Computed values

crystal, space group, method, result
Tl₂PuSbTe₄, P2/m, r2SCAN+rVV10, m_e*[010] 3.0 m_e; m_e* (12° from [101]) 5.8 m_e; m_e* (16° from [101̄]) 11 m_e
MnV(PO₄)₂, P2₁/m, r2SCAN+U, electron effective mass for density of states calculations 3.6 m_e; conduction band effective density of states N_c at room temperature 1.7e+20 cm⁻³; gap to the next-higher conduction band in the same spin channel 0.03 eV; separation between the spin-up and spin-down conduction band minima 1.08 eV; effective hole mass 2.5 m_e; valence-band density-of-states effective mass 3.2 m_e
Na₂SnBr₆, P3̄1m, r2SCAN + SOC, E_g (r2SCAN+SOC) 2.18 eV
K₂Ga₂Se₃, C2/m, r2SCAN+rVV10, "out-of-plane hole effective mass (⊥ ab) 0.33 m_e; a-axis hole effective mass 2.3 m_e; b-axis hole mass m_h,b 2.5 m_e"
Mn₃Ti₃Sn₂O₁₆, Cm, HSE06, largest absolute integrated magnetization in any Mn atomic sphere 2.66 μ_B
K₂PtIn₂O₆, C2/m, r2SCAN, "n(K 3p) per atom summed over filled states 5.9; potassium 3p band centre (filled states only, valence band top at zero) -12.86 eV; n(Pt 5d) per atom summed over filled states 7.6; platinum 5d band centre (filled states only, valence band top at zero) -3.20 eV; n(In 5s) per atom summed over filled states 0.6; indium 5s band centre (filled states only, valence band top at zero) -4.82 eV"
Bi₂Sn₂Te₅, P3̄m1, r2SCAN+rVV10, C_abs/V of a small sphere in water (400–700 nm) 8.2 μm²/μm³; C_abs/V of a small sphere in water (700–1350 nm) 2.6 μm²/μm³
Hf₄ZrC₄, I4/m, r2SCAN, average Bader volume of Hf 13.1 Å³; average Bader volume of Zr 15.9 Å³; average Bader volume of C 14.5 Å³